Simulation summary

r²SCAN+rVV10 predicts that the tetragonal (P42/nmc) phase of HfO₂ doped with Mg on 9.38% of cation sites, with 4.69% of the O sites vacant for charge compensation (zero stress, one Hf₂₉Mg₃O₆₁ special quasirandom structure (SQS)) (remark: not checked against measurements; the tetragonal cell is distorted, and is tetragonal only on average; nearer to cubic than to tetragonal) has an isotropic aggregate bulk modulus, (KV + KR)/2 of 197 GPa and a VRH shear modulus of 76 GPa.

r²SCAN predicts that layer-doped Pca21 HfO₂ (Y cation fraction 12.5%, adjacent cation planes parallel to the ab plane filled in succession, charge compensated by vacancies on 3.12% of the O sublattice) (fully relaxed Hf₂₈Y₄O₆₂ supercell) (remark: not checked against measurements; a more distorted form of the stress-free polar phase is lower) has an isotropic aggregate bulk modulus, (KV + KR)/2 of 210 GPa and a VRH shear modulus of 102 GPa.

r²SCAN+rVV10 predicts that Hf₀.₅Zr₀.₅O₂:(Y,Nb) in the polar Pca2₁ phase, on 12.5% and 12.5% of cation sites respectively (zero stress, one Hf₁₂Zr₁₂Y₄Nb₄O₆₄ special quasirandom structure (SQS)) (remark: not checked against measurements) has an isotropic aggregate bulk modulus, (KV + KR)/2 of 196 GPa and a VRH shear modulus of 105 GPa.

r²SCAN predicts that Ge-doped polar orthorhombic (Pca2_1) Hf₀.₅Zr₀.₅O₂ with Ge on 6.25% of the cation sites and uncompensated vacancies on 1.56% of the O sites (zero stress, one Hf₁₅Zr₁₅Ge₂O₆₃ special quasirandom structure (SQS)) (remark: not checked against measurements) has an isotropic aggregate bulk modulus, (KV + KR)/2 of 191 GPa and a VRH shear modulus of 98 GPa.

r²SCAN+rVV10 predicts that monoclinic (P21/c) ZrO2 with Mg on 3.12% of the cation sites and Nb on 6.25% of the cation sites (stress-free, one quasi-random Zr29Nb2MgO64 cell) (remark: not checked against measurements) has an isotropic aggregate bulk modulus, (KV + KR)/2 of 164 GPa and a VRH shear modulus of 90 GPa.

GGA-PBEsol gives polar orthorhombic (Pca21) HfO2 with Nb on 6.25% of the cation sites and N on 3.12% of the anion sites (stress-free, one quasi-random Hf30Nb2O62N2 cell) (remark: not checked against measurements) an isotropic aggregate bulk modulus, (KV + KR)/2 of 218 GPa and a VRH shear modulus of 112 GPa.

r²SCAN+rVV10 predicts that monoclinic (P21/c) HfO2 with Gd on 6.25% of the cation sites and Nb on 6.25% of the cation sites (stress-free, one quasi-random Hf28Gd2Nb2O64 cell) (remark: not checked against measurements) has an isotropic aggregate bulk modulus, (KV + KR)/2 of 177 GPa and a VRH shear modulus of 98 GPa.

GGA-PBEsol predicts that Yb-doped polar orthorhombic Hf₀.₅Zr₀.₅O₂ (Pca2₁) with Yb on 6.25% of cation sites and charge-compensating vacancies on 1.56% of O sites (zero stress, one Hf₁₅Zr₁₅Yb₂O₆₃ special quasirandom structure (SQS)) (remark: not checked against measurements) has an isotropic aggregate bulk modulus, (KV + KR)/2 of 210 GPa and a VRH shear modulus of 100 GPa.

r²SCAN predicts that Pb-doped polar orthorhombic ZrO₂ (Pca2₁) with Pb on 9.38% of cation sites and charge-compensating vacancies on 4.69% of O sites (zero stress, one Zr₂₉Pb₃O₆₁ special quasirandom structure (SQS)) (remark: not checked against measurements) has an isotropic aggregate bulk modulus, (KV + KR)/2 of 154 GPa and a VRH shear modulus of 80 GPa.

r²SCAN+rVV10 gives Sn-doped polar orthorhombic (Pca2_1) ZrO₂ with Sn on 3.12% of the cation sites and uncompensated vacancies on 1.56% of the O sites (zero stress, one Zr₃₁SnO₆₃ special quasirandom structure (SQS)) (remark: not checked against measurements) an isotropic aggregate bulk modulus, (KV + KR)/2 of 198 GPa and a VRH shear modulus of 103 GPa.

r²SCAN+rVV10 gives polar orthorhombic (Pca21) HfO2 with Te on 6.25% of the cation sites (stress-free, one quasi-random Hf30Te2O64 cell) (remark: not checked against measurements) an isotropic aggregate bulk modulus, (KV + KR)/2 of 219 GPa and a VRH shear modulus of 115 GPa.

r²SCAN+rVV10 gives tetragonal (P42/nmc) HfO2 with Sc on 12.5% of the cation sites and compensating vacancies on 3.12% of the O sites (stress-free, one quasi-random Hf28Sc4O62 cell) (remark: not checked against measurements; the tetragonal cell is distorted, and is tetragonal only on average) an isotropic aggregate bulk modulus, (KV + KR)/2 of 180 GPa and a VRH shear modulus of 71 GPa.

DFT-LDA predicts that charge-compensated Y/Sc co-doped polar orthorhombic ZrO₂ (Pca2_1) with Y on 3.12% and Sc on 3.12% of cation sites and vacancies on 1.56% of O sites (zero stress, one Zr₃₀YScO₆₃ special quasirandom structure (SQS)) (remark: not checked against measurements) has an isotropic aggregate bulk modulus, (KV + KR)/2 of 222 GPa and a VRH shear modulus of 102 GPa.

DFT-LDA gives polar orthorhombic (Pca21) ZrO2 with La on 3.12% of the cation sites, Al on 3.12% of the cation sites and compensating vacancies on 1.56% of the O sites (stress-free, one quasi-random Zr30LaAlO63 cell) (remark: not checked against measurements) an isotropic aggregate bulk modulus, (KV + KR)/2 of 193 GPa and a VRH shear modulus of 100 GPa.

DFT-LDA gives Mg-doped polar orthorhombic HfO₂ (Pca2₁) with Mg on 3.12% of cation sites and charge-compensating vacancies on 1.56% of O sites (zero stress, one Hf₃₁MgO₆₃ special quasirandom structure (SQS)) (remark: not checked against measurements) an isotropic aggregate bulk modulus, (KV + KR)/2 of 231 GPa and a VRH shear modulus of 113 GPa.

r²SCAN+rVV10 predicts that tetragonal (P42/nmc) ZrO2 with Ce on 6.25% of the cation sites, with the dopants filling adjacent cation planes in turn, normal to the polar phase's b axis (stress-free, Zr30Ce2O64 cell) (remark: not checked against measurements) has an isotropic aggregate bulk modulus, (KV + KR)/2 of 192 GPa and a VRH shear modulus of 76 GPa.